{"compound": "ordered Ta₀.₅Nb₁.₅InC", "space_group": "P3m1, No. 156", "method": "DFT-r2SCAN", "DOS at E_F with SOC [per eV per atom]": 0.42}
{"compound": "PtZnSr₂O₆", "space_group": "R3̄, No. 148", "method": "DFT-r2SCAN", "calculated band gap of the insulating spin channel [eV]": 2.14}
{"compound": "AlCu₂Mg₂", "space_group": "Immm, No. 71", "method": "DFT-r2SCAN", "calculated band gap E_g [eV]": 0.00}
{"compound": "InMg₂", "space_group": "P1̄, No. 2", "method": "DFT-r2SCAN", "C44 [GPa]": 17.1, "C55 [GPa]": 19.0, "C66 [GPa]": 19.4, "C14 [GPa]": -4.7, "C15 [GPa]": 0.6, "C16 [GPa]": -0.6}